PW91 run on GaAlCO in #156 (remark: doubtful: it includes the strain energy of another functional's geometry) finished: enthalpy of formation = -0.77 eV/atom
rev-vdW-DF2 run on Bi2S3, two-dimensional structure, parallel-stacked bilayer, S on top of S finished: ionisation energy = 6.47 eV
r²SCAN run on CaLaPbSn5 in #25, (3+3) SL finished: DOS near E_F (about ±0.4 eV) = 0.471 states/eV per atom
GGA-PBEsol run on TiNbCrN3 in #164 finished: average volume per atom = 9.4 A^3/atom